Calculated properties

## SbTaP2I2 (P-6m2), at 1 GPa
DFT (PBEsol) results
D(E) averaged from about 0.2 eV below to about 0.2 eV above EF: 0.422 states/eV per atom